{"formula": "GeV2O7", "sg": "P-421m, #113", "xc": "r2SCAN+rVV10", "calculated bandgap [eV]": 3.4}
{"formula": "Cu2ZnGa", "sg": "Pmn21", "case": "no spin", "xc": "r2SCAN", "calculated bandgap [eV]": 0.0}
{"formula": "MgMnTa2Se6 (magnesium manganese tantalum selenide)", "sg": "P1, #1", "xc": "r2SCAN+rVV10", "calculated bandgap [eV]": 0.0}
{"formula": "Mg5CBi2", "sg": "C2/c, #15", "xc": "r2SCAN+rVV10", "calculated bandgap [eV]": 0.3}
{"formula": "AgBr (silver bromide)", "sg": "P-421m, #113", "xc": "HSE06", "calculated bandgap [eV]": 2.0, "expt.": "AgBr (Fm-3m): band gap = 2.68 eV"}
{"formula": "LaSc(BH4)6", "sg": "R32, #155", "xc": "r2SCANh", "calculated bandgap [eV]": 5.1}
{"formula": "SrScRhS4 (strontium scandium rhodium sulfide)", "sg": "Pnma, #62", "xc": "r2SCAN", "calculated bandgap [eV]": 1.0}
{"formula": "rock-salt LiCl", "xc": "HSE06", "calculated bandgap [eV]": 7.9, "expt.": "band gap = 9.4 eV (rock salt, mostly low-temperature values)"}
{"formula": "Mg4Ga6Te13 (magnesium gallium telluride)", "sg": "I-43m, #217", "xc": "r2SCANh", "calculated bandgap [eV]": 1.4}
{"formula": "Ga2SiO3", "sg": "P1, #1", "case": "NM calculation", "xc": "r2SCAN", "calculated bandgap [eV]": 0.0}
{"formula": "ZrTi2Cr3Ge3 (zirconium titanium chromium germanide)", "sg": "Amm2, #38", "xc": "r2SCAN", "calculated bandgap [eV]": 0.0}
{"formula": "Sc2S3 (scandium sulfide)", "sg": "R-3, #148", "xc": "HSE06", "calculated bandgap [eV]": 2.5, "expt.": "Sc2S3 (Fddd): band gap = 2.8 eV"}
{"formula": "SmAlSF4", "sg": "Pm, #6", "xc": "r2SCAN+rVV10", "remark": "4f levels left out", "calculated bandgap [eV]": 1.3}
{"formula": "GeWTe3", "sg": "P-1, #2", "xc": "r2SCAN+rVV10", "calculated bandgap [eV]": 0.0}
{"formula": "In2GeO2", "sg": "P21, #4", "xc": "r2SCAN", "calculated bandgap [eV]": 1.2}
{"formula": "SrMgPF", "sg": "R-3m", "xc": "r2SCAN", "calculated bandgap [eV]": 2.0}